Computed values

Cd2SnS3 [P-3m1] / r2SCAN meta-GGA (remark: doubtful: the gap is so narrow that the bands may be inverted) / direction-averaged hole mass mh (harmonic mean): 0.508 m₀
Pd2AuHg [#225] / DFT-LDA / ρ: 15.82 g cm⁻³ / nearest-neighbor distance averaged over all atoms: 2.750 Å / lattice parameter a: 6.352 Å / avg. NN distance at the Hg site (8 neighbors): 2.750 Å
Sc2InGa3N6 [#6], +2% (001) biaxial strain, out-of-plane dimension fixed / PET-OMAD-S (machine-learned potential) / energy relative to the unstrained structure: 12.44 meV atom⁻¹ / avg. in-plane stress (+ = tension): 9.010 GPa
InAl2N3 [#71] / PBE+D3(BJ) (remark: doubtful) / direction-averaged hole mass mh (harmonic mean): 0.696 m₀
Sr2ZrPbO6 [P4/mmm], on the lattice of Ba2ZrPbO6 / HSE06@PBE / computed smallest valence-to-conduction band gap at the same k-point: 2.977 eV
ordered ZrS1.5Se0.5 [#156] / GFN1-xTB (tight binding) (remark: doubtful: it relaxed to a cell whose proportions differ from the given one's by over 8%) / cell volume per atom: 22 Å3/atom
Zn3BiPAs2 [#187] / MACE-MPA-0 (machine-learned potential) / elastic constant C11: 67.95 GPa / elastic constant C12: 52.32 GPa / elastic constant C13: 11.35 GPa / elastic constant C33: 96.15 GPa / elastic constant C44: -6.99 GPa
Sr2Co2O5 [#123], ferromagnetic (100) sheets with alternating magnetization / DFT (PBEsol) / total magnetic moment per atom: 0.0 μB per atom